Calculated properties

When the (112̄0) facet of ScInN₂ (R3̄m, no. 166) (t_film = 11.5 Å) is calculated with DFT (LDA), the CBM depth below vacuum is 3.85 eV.
When the (100) facet of BaMg₂Pb₂ (P4/nmm, no. 129) (t_film = 7.4 Å) is calculated with DFT-PBE, the work function Φ is 3.56 eV.
We ran PBE+U on Sb substituting for Sn in Mn2ZrSnO6 (R3) (1 in 4) and found that its total spin moment ms of the cell is 0.926 Bohr magnetons and its highest spin magnetic moment among all atomic sites is 4.619 Bohr magnetons.
We ran PBE+D3(BJ) on Cs₄Si₂As₃P (Cm, no. 8) (remark: doubtful: it includes the strain energy of another functional's geometry) and found that its mixing energy relative to Cs₂SiP₂ and Cs₂SiAs₂ in the Ibam structure is 1.173 meV/atom.
We ran DFT-PBEsol on the (100) facet of CaSrO₄ (I422, no. 97) (t_film = 7.3 Å) and found that its average distance from each atom to its closest neighbor is 1.811 Å, its slab thickness between the outermost nuclei is 5.563 Å and its shortest interatomic distance d_min is 1.487 Å.
When Cu3Ir (Pm-3m) is calculated with DFT (LDA), the cell volume per atom is 11.7 Å3/atom.
When a 2D slab of HfSSe (Cm, no. 8) (number of layers: 2) is calculated with DFT-PBE, the theoretical lowest direct bandgap is 0.933 eV.
When IrCo₂CuAl₄ (R3̄m, no. 166) is calculated with DFT-r2SCAN (remark: doubtful), the mean density of states in a window of roughly ±0.4 eV centred on EF is 0.460 states/eV per atom.
When the (10-10) surface of Os (P63/mmc) (11.8 Å film) is calculated with PET-OMat-S (machine-learned potential), the surface energy γ is 3.26 J m⁻².
We ran SevenNet-0+D3(BJ) (machine-learned potential) on a neutral vacancy on the O sublattice (4-fold site) in ScTaO₄ (C2/c, no. 15) (relative to the pure elements, supercell of 24 atoms) and found that its formation energy E_f is 6.34 eV.
When perovskite YCrO₃ is calculated with PBE+U (remark: not the ground state), the highest spin magnetic moment among all atomic sites is 2.866 Bohr magnetons. In experiments on it, the ordered moment is 3 μB (orthorhombic perovskite, for Cr, neutron diffraction).
We ran DFT-PBEsol on Si at the Ga position (site 2 of 3) in Ga₃Al₃As₅Sb (P3m1, no. 156) (11.1% Si doping) and found that its theoretical energy gap between occupied and unoccupied states is 0.000 eV.